Compound & Symmetry & System & Functional & Remark & Surface energy [J/m²] \\
\hline
Pd3Pb3Bi4 (1 0 3) surface & I422, #97 & - & r²SCAN+rVV10 & - & 0.66 \\
Ca2Al6O11 (3 0 1) surface & Pnnm, #58 & - & DFT (r2SCAN) & may be polar & 1.80 \\
LuNi4As2 (1 1 0) surface & P4_2/mnm, #136 & spin-restricted & DFT (r2SCAN) & - & 1.55 \\
Ba12Zn11PdZr2S28 (1 0 -1) surface & P1, #1 & - & DFT (r2SCAN) & - & 0.58 \\
SrRhGe3 (0 0 1) surface & Cmmm, #65 & - & DFT (r2SCAN) & - & 0.98 \\
PrNiGe2 & Cmcm & (001) surface, no spin & DFT (r2SCAN) & - & 1.12 \\
RhIn2Sn (1 0 0) surface & P4_2/mnm, #136 & - & r²SCAN+rVV10 & - & 0.79 \\
ZnO2 & Pnnm & (110) surface & DFT (r2SCAN) & may be polar & 1.11 \\